Calculated properties

Within r²SCAN+U+rVV10, TiCl3 in C2/m is found to have a 3d-projected electron count per Ti site in the occupied bands of 2.4, an occupied Ti 3d band center relative to the valence band maximum of -2.54 eV, a 3p-projected electron count per Cl site in the occupied bands of 5.4 and an occupied Cl 3p band center relative to the valence band maximum of -3.22 eV.
Within r2SCAN meta-GGA, CsKHfO3 in Cmcm is found to have a 2p-projected electron count per O site in the occupied bands of 5.1 and an occupied O 2p band center relative to the valence band maximum of -1.28 eV.
C15H12N4O2 in P-1 was studied in r²SCAN+rVV10, where its 2p-projected electron count per N site in the occupied bands equals 2.8 and its occupied N 2p band center relative to the valence band maximum equals -6.03 eV.
Sr2ScSbO6 in C2/m was studied in r2SCAN meta-GGA, where its 3d-projected electron count per Sc site in the occupied bands equals 1.3, its occupied Sc 3d band center relative to the valence band maximum equals -2.53 eV, its 5s-projected electron count per Sb site in the occupied bands equals 0.6, its occupied Sb 5s band center relative to the valence band maximum equals -7.43 eV, its 5p-projected electron count per Sb site in the occupied bands equals 1.1 and its occupied Sb 5p band center relative to the valence band maximum equals -4.26 eV.
HfMnIn5 in P4/mmm was studied in r2SCAN meta-GGA, where its 5p-projected electron count per In site in the occupied bands equals 2.1 and its occupied In 5p band center relative to the Fermi level equals -3.70 eV.
Within r2SCAN meta-GGA, Sc4PdZnGa2 in R-3m is found to have a 4s-projected electron count per Ga site in the occupied bands of 1.3, an occupied Ga 4s band center relative to the Fermi level of -6.68 eV, a 4p-projected electron count per Ga site in the occupied bands of 2.9 and an occupied Ga 4p band center relative to the Fermi level of -2.35 eV.
La2CoRh in Amm2 was studied in r2SCAN meta-GGA, where its 4d-projected electron count per Rh site in the occupied bands equals 8.4 and its occupied Rh 4d band center relative to the Fermi level equals -2.38 eV.
Within r2SCAN meta-GGA, Bi2TeO5 in P21/c is found to have a 6s-projected electron count per Bi site in the occupied bands of 1.8, an occupied Bi 6s band center relative to the valence band maximum of -8.43 eV, a 6p-projected electron count per Bi site in the occupied bands of 1.4, an occupied Bi 6p band center relative to the valence band maximum of -3.84 eV, a 5s-projected electron count per Te site in the occupied bands of 1.3 and an occupied Te 5s band center relative to the valence band maximum of -8.48 eV.